{"compound": "B on Si's site with added H near the interface of nitrided SiO2 on 4H-SiC(11-20)", "system": "1.9 Å into the 4H-SiC from interface 1", "method": "HSE06", "remark": "one site in one model; not checked against measurements", "passivation reaction energy (negative if exothermic) exchanging atoms with H2 molecules (Fermi level at mid-gap of 4H-SiC) [eV]": -0.96}